| Formula | Space group | Case | Method | Longest N–neighbour distance in the first coordination sphere [Å] | (V − V_0)/V_0 [%] |
|---|---|---|---|---|---|
| C6H8N2 | P2_1/c, no. 14 | at 6 GPa | r²SCAN+D3(BJ) | 1.334 | -20.05 |